{"compound": "Sr2Pt3InGa4", "space_group": "P-4m2", "method": "r²SCAN", "remark": "metallic, and in good metals electrons carry most of the heat", "B/G ratio": 3.33, "longitudinal acoustic velocity [km s⁻¹]": 3.73, "transverse sound velocity [km s⁻¹]": 1.73, "mean sound speed [km s⁻¹]": 1.95, "T_D [K]": 211, "lower limit of lattice thermal conductivity [W/(m K)]": 0.53}